(CH₃)₂NNH₂-based thermal ALD of ruthenium from [Ru(acac)2(CO)₂] on Ru(0001), doses: 10 Pa for 2 s then 100 Pa for 10 s, with 5 s purges, acac: acetylacetonate / a mean-field microkinetic model on optB88-vdW//rev-vdW-DF2 (worse than guessing on published processes) (remark: this model missed its lab check; the model has no sink for the precursor's carbon, so any that stays limits growth; self-limited growth, with solid C favoured) / net Ru growth per cycle at 300 °C 0.46 atoms/nm² / net Ru growth per cycle at 400 °C 2.3 atoms/nm²